Compound & Symmetry & System & Method & Remark & Lowest stable charge state q [e] \\
\hline
MgZn3Se4 & P-43m & W on Mg's site, an ordered alloy & r2SCAN with HSE06 band edges & - & 0.00 \\
rhombohedral Bi2Te3 & R-3m & W on Bi's site & HSE06 hybrid DFT & a further charge may be stable; this method missed its lab check & 0.00 \\
fluorite CaF$_2$ & - & Au incorporated on the Ca sublattice & r2SCAN with HSE06 band edges & a further charge may be stable; this method missed its lab check & -3 \\
ordered Mg$_{0.75}$Cd$_{0.25}$Te & #215 & K incorporated on the Cd sublattice, alloy with an ordered atomic arrangement & DD-RSH-CAM & a lower state may be missing; a further charge may be stable; this method missed its lab check & -1 \\
zircon-type ZrSiO$_4$ & - & Re incorporated on the Si sublattice & r2SCAN with HSE06 band edges & a further charge may be stable; the carriers may be the host's own; a charge may not be stable & -5 \\
rhombohedral LaAlO3 & R-3c & Ca on Al's site & HSE06 hybrid DFT & a further charge may be stable; not checked against measurements & -1 \\
ordered Mg$_{0.125}$Zn$_{0.875}$Se & #216 & interstitial Si atom, alloy with an ordered atomic arrangement & HSE06 hybrid DFT & a lower state may be missing; a further charge may be stable; this method missed its lab check & 0.00 \\
PbZrO$_3$ & #55 & Gd incorporated on the Pb sublattice, Wyckoff position 4h, coordinated by 8 O at 2.73 Å on average & HSE06 hybrid DFT & this method missed its lab check & -1 \\
ordered Sc$_{0.125}$Al$_{0.875}$N & #8 & interstitial Ar atom, alloy with an ordered atomic arrangement & DD-RSH-CAM & the carriers may be the host's own; a lower state may be missing; a further charge may be stable; this method missed its lab check & 0.00 \\
ordered Ga$_{0.125}$Al$_{0.875}$N & #8 & interstitial Pd atom, alloy with an ordered atomic arrangement & r2SCAN with HSE06 band edges & a lower state may be missing & -2 \\
ordered Mg$_{0.5}$Zn$_{0.5}$Se & #115 & Nb incorporated on the Zn sublattice, alloy with an ordered atomic arrangement & r2SCAN+rVV10 with HSE06 band edges & - & 0.00 \\
3R-MoS$_2$ & - & Gd incorporated on the Mo sublattice & HSE06 hybrid DFT & a charge may not be stable; not checked against measurements & -3 \\
C-type Sc$_2$O$_3$ & - & Ni incorporated on the Sc sublattice, lattice site of multiplicity 8 and Wyckoff letter a, bonded to 6 O, bond lengths averaging 2.12 Å & HSE06 hybrid DFT & a charge may not be stable; this method missed its lab check & -2 \\
α-Bi$_2$Se$_3$ & - & B incorporated on the Se sublattice, lattice site of multiplicity 3 and Wyckoff letter a, bonded to 6 Bi, bond lengths averaging 3.07 Å & HSE06 hybrid DFT & a charge may not be stable; a further charge may be stable; this method missed its lab check & -3 \\
inverse spinel Zn$_2$SnO$_4$ & #91 & B incorporated on the Sn sublattice & DD-RSH-CAM & a further charge may be stable; this method missed its lab check & -1 \\
polar orthorhombic ZrO$_2$ & - & interstitial Cl atom & DD-RSH-CAM & a lower state may be missing; a further charge may be stable; the carriers may be the host's own; a charge may not be stable; this method missed its lab check & -4 \\